Task: estimate the hybrid DFT (HSE06) result for LiCl [#194].
Answer: calculated band gap 6.96 eV
In the lab, LiCl (phase not stated) shows a band gap of 9.4 eV (minimum gap).